SSe7TaW3 (Cm, monoclinic) was studied in r2SCAN+D3(BJ), where its formation enthalpy equals -0.72 eV/atom.
SnSi4 (Imm2) (on the lattice of GeSi4) was studied in DFT (r2SCAN), where its theoretical Eg (direct) equals 0.412 eV.